With DFT-PBEsol, we obtain for MgPb2S2Se in I4/mmm (at 8 GPa) (remark: without LO-TO splitting) a highest Γ-point phonon frequency of 332 cm⁻¹.

With DFT-PBEsol, we obtain for SrGeP2O8 in C2/m (+1% uniaxial strain along [010], other dimensions held) (remark: without LO-TO splitting) a highest Γ-point phonon frequency of 1174 cm⁻¹.